Calculated properties

| compound | symmetry | case | experiment | method | remark | result |
|---|---|---|---|---|---|---|
| Li$_4$BaBi$_2$ | R-3m | - | - | r2SCAN+D3(BJ) | - | formation energy -0.8 eV/atom |
| HfPdIn | P-62m | (10-10) surface, 13.1 Å film | - | DFT-r2SCAN | - | calculated E$_{gap}$ 0.0 eV |
| RuCuO$_4$(010) surface | P2$_1$/c | 8.7 Å slab | - | DFT-r2SCAN | - | mean NN distance 1.827 angstrom; slab thickness d between the centres of the outermost atoms 9.123 angstrom; smallest interatomic separation 1.724 angstrom |
| Hf$_5$ZrC$_6$ | P-3m1 | neutral hydrogen interstitial ($\mathrm{H_{i}}$), 36-atom host supercell | - | rMS-RPBEl | - | average DOS within approximately ±0.4 eV of the Fermi level 0.135 states/eV per atom |
| Mo2C | P-31m | Si substituting for C (site 1 of 2), 1 in 9 | - | AM05 | doubtful: it includes the strain energy of another functional's geometry | substitution energy 2.9 eV |
| Ra2CaPtO6 | Fm-3m | neutral Ra-on-Ca antisite, 40-atom cell | - | DFT-HSE06 | - | average DOS within approximately ±0.4 eV of the Fermi level 0.535 states/eV per atom |
| MgHg$_3$Te$_4$(11-20) surface | R3m | 4.6 Å slab | - | HSEsol | - | calculated E$_{gap}$ 2.2 eV |
| BeCd$_3$Te$_4$(100) surface | I-42m | 12.5 Å slab | - | WC | - | conduction band minimum below the vacuum level 4.6 eV |
| In$_2$Ga$_2$Al$_3$Sb$_7$ | P1 | - | - | DFT-PBEsol | - | calculated largest E$_g$ near the Fermi energy 0.411 eV; calculated HOMO-LUMO energy gap ΔE$_{HL}$ 0.411 eV |
| Al$_4$Hf$_2$NbC$_6$ | R-3m | aluminum-site lead ($\mathrm{Pb_{Al}}$) (4-fold site), substituted fraction x = 1/16 | - | DFT-r2SCAN | - | average DOS within approximately ±0.4 eV of the Fermi level 0.136 states/eV per atom |
| PtPd2Ni4 | R3m | Cu substituting for Ni (next to 6 Ni, 3 Pd and 3 Pt), 6.25% Cu | - | DFT-r2SCAN | - | average DOS within approximately ±0.4 eV of the Fermi level 0.863 states/eV per atom; near-E$_F$ spin polarization -64.01 %; net spin magnetisation per cell 15.25 μ_B; largest on-site spin moment 1.009 μ_B |
| Ni3AgCu2Sn2 | P-4m2 | Zn substituting for Ag, 1 in 4 | - | DFT-r2SCAN | - | average DOS within approximately ±0.4 eV of the Fermi level 0.489 states/eV per atom |
| Ta2CrFe3 | R-3m | - | - | DFT-PBEsol | - | magnetic moment per atom 0.2 μB per atom |
| Pd2Te3 | R-3 | - | - | DFT-PBEsol | - | average DOS within approximately ±0.2 eV of the Fermi level 0.583 states/eV per atom |
| cadmium tin arsenide | Fdd2 | - | - | DFT-r2SCAN | - | V/N 28 Å³/atom |
| Zn2InAl2 | I4/mmm | (100) surface, 4.0 Å film | - | DFT-PBEsol | - | E$_{surf}$ 1.0 J/m2 |
| Au$_3$Ge$_2$ | P-1 | - | - | r2SCAN-L | doubtful: it includes the strain energy of another functional's geometry | formation energy 0.1 eV/atom |
| Ni3C | R-3c | - | - | DFT (LDA) | - | average DOS within approximately ±0.4 eV of the Fermi level 0.629 states/eV per atom |
| V$_2$W$_5$Mo$_5$ | C2/m | neutral molybdenum vacancy defect ($\mathrm{Va_{Mo}}$) (site 3 of 3), 36-atom cell, chemical potentials of the pure elements | - | DFT-r2SCAN | - | defect formation enthalpy ΔH$_f$ 4.0 eV |
| Ca2MgSbBi | Cmc21 | - | - | DFT-r2SCAN | - | a 4.692 angstrom; b-axis length 17.62 angstrom; unit-cell parameter c 7.407 angstrom |
| Ta2NbNi3Al6 | Cm | neutral Ta vacancy (next to 7 Al, 5 Ni and 2 Ta), 36-atom cell, from the pure elements | - | vdW-DF2 | doubtful: it includes the strain energy of another functional's geometry | defect formation enthalpy ΔH$_f$ 0.5 eV |
| ScTiO | P4/nmm | W substituting for Ti, 1 in 8 | - | DFT-r2SCAN | - | a 3.201 angstrom; unit-cell parameter c 7.736 angstrom; mean separation between the doped site and its nearest neighbour (NN) 2.258 angstrom; ΔV$_{atom}$/V$_{atom}$ -0.340 % |
| InPd$_4$Sb$_3$ | Imm2 | - | - | r2SCAN+rVV10 | - | V/N 20 Å³/atom |
| silicon arsenide | - | neutral silicon vacancy defect ($\mathrm{v_{Si}}$) (site 3 of 3) in a sheet, As-rich limit, 36-atom supercell | - | r2SCAN+D4 | - | defect formation enthalpy ΔH$_f$ 2.1 eV |
| Ta$_2$IrAl$_3$ | P6$_3$/mmc | - | - | DFT-PBEsol | - | calculated E$_{gap}$ 0.0 eV |
| C49 titanium disilicide(110) surface | Cmcm | 10.2 Å slab | TiSi2 (Fddd): work function 3.95 eV | DFT-HSE06 | - | work function Φ 3.3 eV |
| Fe2CoNi2 | R-3m | (0001) surface, 10.1 Å film | - | DFT-PBEsol | - | magnetic moment per atom 1.6 μB per atom |
| WMoC | P-3m1 | - | - | MACE-MPA-0 (machine-learned potential) | without LO-TO splitting | highest optical phonon frequency at Γ 457 1/cm |
| V$_3$W | Fm-3m | neutral vanadium vacancy defect ($\mathrm{Va_{V}}$) (next to 4 V and 4 W), 32-atom host supercell | - | HISS | - | average DOS within approximately ±0.4 eV of the Fermi level 0.966 states/eV per atom |
| Ga$_2$TeSe | C2/m | freestanding sheet, 3-layer-thick film | - | r2SCAN+D3(BJ) | - | mean NN distance 2.488 angstrom; vertical height h between the lowest and highest atoms 21.66 angstrom; mean interlayer distance 8.316 angstrom |
| TaNb$_3$V$_2$C$_3$ | P3m1 | neutral vanadium vacancy defect ($\mathrm{Va_{V}}$) (site 1 of 2), 36-atom cell, chemical potentials of the pure elements | - | DFT-HSE06 | doubtful: it includes the strain energy of another functional's geometry | defect formation enthalpy ΔH$_f$ 4.8 eV |
| Pd$_5$Au$_6$ | C2/m | palladium-site copper ($\mathrm{Cu_{Pd}}$) (next to 6 Au and 6 Pd), substituted fraction x = 1/15 | - | DFT-HSE06 | - | substitution energy -0.2 eV |